At the mBJ level, InAl2P2As (P3m1) shows an electron effective mass m* of 0.39 m0.